DFT results

Task: estimate the hybrid DFT (HSE06) result for Co4GeMn3 [I4/mmm] (+0.8% biaxial strain in the (100) plane).
Answer: magnetic moment per atom 2.2 μ_B/atom